monoclinic Al2InN3 (space group Cc), n-type conduction / HSE06+SOC / S at carrier concentration 1e+18 cm⁻³ and T = 300 K -320 μV K⁻¹ / S at carrier concentration 1e+19 cm⁻³ and T = 300 K -141 μV K⁻¹ / S at carrier concentration 1e+20 cm⁻³ and T = 300 K -38 μV K⁻¹
hexagonal In2CaP2 (space group P63/mmc), n-type conduction / r²SCAN+SOC (remark: The undoped crystal's own electrons and holes change the coefficient by 10 μV/K or more up to 10¹⁸ per cm³ at 900 K, and the second set's often at heavier doping and lower temperature too. Those values hang on the gap, and on giving electrons and holes the same relaxation time. r2SCAN usually makes a gap too narrow. HSE06 gives these bands a gap of 1.12 eV) / S at carrier concentration 1e+18 cm⁻³ and T = 300 K -424 μV K⁻¹ / S at carrier concentration 1e+19 cm⁻³ and T = 300 K -232 μV K⁻¹ / S at carrier concentration 1e+20 cm⁻³ and T = 300 K -85 μV K⁻¹ / S at carrier concentration 1e+21 cm⁻³ and T = 300 K -55 μV K⁻¹